Computed values

r2SCAN gives the Ba2Au6AgZn (010) surface (C2/m) (13.8 Å thick film) a work function of 3.94 eV.